Task: estimate the r2SCAN+rVV10 result for a polar o-phase (Pca21) HfO2 (111) film with 5 layers of metal ions and vacuum on both sides (polar axis c, with 1 × (O replaced by N on the positive face and H⁺ added on the negative face) per 45 Å² cell) (remark: not checked against measurements).
Answer: surface stress along the 7.11 Å cell edge (tensile positive) 3.93 N/m, surface stress perpendicular to the 7.11 Å cell edge (tensile positive) 3.57 N/m and magnitude of the surface stress fxy (x along the 7.11 Å cell edge) 0.12 N/m